Computed values

a-SiO₂ with OH coverage of 4.1 nm⁻², N atom (in C12H34N4Zr; bonded to H, 2 C and Zr) of reacted Zr(NEtMe)4 (turned into C12H34N4Zr (with H2 from the slab, on O)), θ = 0.69 nm⁻² | r2SCAN+rVV10 (remark: one small patch, and a learned potential made the glass; the surface is metastable, as it has a lower form; other products may be lower) | nitrogen–hydrogen bond length 1.02 Å | distance from N to its nearest bonded C neighbour 1.47 Å | largest bonded N–C distance 1.49 Å | nitrogen–zirconium bond length 2.43 Å | vertical offset Δz from the highest non-H atom of the pre-adsorption surface 1.8 Å
(0001) face of beta-Si₃N₄ bearing 6.0 NH₂ and 6.0 NH species per square nanometre, surface N atom (bonded to H and Si, and to Ta of the adsorbate; donating an H bond to N; 0.1 Å above the adsorbate-free surface's top heavy atom) beside the adsorbed product of the step N-H* + Ta(NMe2)5 → N-Ta(NMe2)4* + HNMe2, θ = 0.67 nm⁻² | r2SCAN+rVV10 (remark: the product may have lower forms) | nitrogen–hydrogen bond length 1.03 Å | nitrogen–silicon bond length 1.75 Å | interatomic distance of the N-Ta bond (substrate to adsorbate) 1.99 Å | H···N hydrogen-bond length (as donor) 2.07 Å